| Formula | Case | Functional | Remark | IS energy referenced to the separated reactants, neutral site and gas-phase H₂O [eV] |
|---|---|---|---|---|
| a regular Si-O bond near the interface of SiO2 on the polar faces of Al0.25Ga0.75N | 1.6 Å into the amorphous SiO2 from interface 1, the metal face, (0001), of Al0.25Ga0.75N against SiO2, total charge 0, reaction: Si-O + H2O → Si-OH + H-O | HSE06 | one path at one site in one model; the molecule starts bonded to another atom; may include a change elsewhere in the stack; not checked against measurements | -1.20 |